Simulation summary

Crystal	Symmetry	System	Theory	Strain normal to the (001) plane [%]
tetragonal Cr2As	P4/nmm	ε_biax = -1% in the (001) plane	DFT-LDA	0.616
Pb2HfTiO6	I4/m	-0.8% biaxial strain in the (001) plane	GGA-PBEsol	0.635